DD-r2SCAN gives a platinum dopant on an aluminum site (PtAl) in AlN (aluminum nitride) (total spin moment of 1 μB in the -2 charge state and 0 μB in the -3 charge state) (remark: such values missed their lab check) a vertical photoluminescence energy for electron capture at charge -2 of 0.79 eV, an optical ionization energy (vertical) for electron detrapping from charge -3 of 2.84 eV, a classical (Franck-Condon) emission energy for radiative hole capture at charge -3 of 3.80 eV and a vertical photoionization energy for hole emission from charge state -2 of 5.86 eV.
DD-r2SCAN predicts that an indium dopant on a tin site (InSn) in rutile stannic oxide (total spin moment of 1 μB in the 0 charge state and 0 μB in the -1 charge state) (remark: such values missed their lab check) has a vertical photoluminescence energy for electron capture at charge 0 of 1.44 eV and a vertical photoionization energy for hole emission from charge state 0 of 2.55 eV.